First-principles data

1. tetragonal CrMoO6 (#123), at a pressure of 7.5 GPa: PBEsol volume per atom 12 Å3/atom
2. orthorhombic Co5Cu3 (#25): PBEsol E_form 0.1 eV atom⁻¹